With r2SCAN+rVV10, we obtain for Zr₄O (space group No. 148) a modulus of rigidity (G) of 61 GPa and an E-modulus of 159 GPa. With DFT (PBEsol), we obtain for Pa₁₅GeN₁₆ (space group No. 229) a modulus of rigidity (G) of 84 GPa and an E-modulus of 225 GPa. Calculations on Cu₂HgO₄ (space group No. 88) with r2SCAN meta-GGA yield a modulus of rigidity (G) of 43 GPa and an E-modulus of 118 GPa. With r2SCAN meta-GGA, we obtain for Ti₃SnO₇ (space group No. 4) a modulus of rigidity (G) of 72 GPa and an E-modulus of 185 GPa. With r2SCAN meta-GGA, we obtain for Sn6GeO8 (space group F-43m) a modulus of rigidity (G) of 19 GPa and an E-modulus of 49 GPa. With r2SCAN+U, we obtain for NdMnO₄ (space group No. 141) a modulus of rigidity (G) of 40 GPa and an E-modulus of 110 GPa. Calculations on YZr₂Ru₃ (space group No. 123) with r2SCAN meta-GGA yield a modulus of rigidity (G) of 77 GPa and an E-modulus of 199 GPa. Calculations on GaSiSe (space group No. 166) with r2SCAN+D4 yield a modulus of rigidity (G) of 25 GPa and an E-modulus of 61 GPa.